Re_2/1T-HfS2 (monolayer), lowest heaped or upright form by r²SCAN+rVV10 → shortest Re-Re distance within the cluster 2.19 Å, shortest distance to a surface S atom 2.33 Å, net Bader charge on the cluster 0.61 e, net Hirshfeld spin moment on the cluster 2.2 μB, adhesion energy against the free cluster frozen in this shape (positive if bound) 4.49 eV
2-atom Re cluster on the unpassivated (001) surface of β-Mo2N-type tetragonal W2N, lowest form found, including any reaction with the surface by GGA-PBEsol (remark: it reacts with the surface, and a lower structure may well be missing; the surface is metastable, as it has a lower form) → shortest Re-Re distance within the cluster 3.15 Å, shortest distance to a surface N atom 1.94 Å, net Bader charge on the cluster -0.10 e, net Hirshfeld spin moment on the cluster 0.0 μB, adhesion energy against the free cluster frozen in this shape (positive if bound) 14.93 eV
6-atom rhenium cluster on the (0001) surface of titanium, lowest flat-lying form by GGA-PBEsol (remark: the program warned about an electronic state; the slab's magnetism may be an artefact) → shortest Re-Re distance within the cluster 2.50 Å, shortest distance to a surface Ti atom 2.35 Å, net Hirshfeld spin moment on the cluster 0.0 μB, adhesion energy against the free cluster frozen in this shape (positive if bound) 25.73 eV